Simulation summary

InSe3 (No. 1) by r2SCAN+rVV10 -> d_min (interlayer, atom to atom) 3.28 Å
TlBrF (Pm) by r2SCAN+rVV10 -> d_min (interlayer, atom to atom) 3.28 Å
CoPt3O8 (No. 166) by r2SCAN+rVV10 -> d_min (interlayer, atom to atom) 2.90 Å
Rb(NH3)2Se (C2/c) by r2SCAN+rVV10 -> d_min (interlayer, atom to atom) 2.16 Å
CuAsSe2 (No. 62) by r2SCAN+rVV10 -> d_min (interlayer, atom to atom) 3.11 Å